First-principles data

PBE0-D3(BJ) run on gaseous Hf(OtBu)4 finished: coordination bond length Hf-O, central atom to ligand = 1.914 angstrom, partial charge on the central Hf from IAO population analysis = 1.53 e, q(Hf) of the central atom from Bader analysis = 2.68 e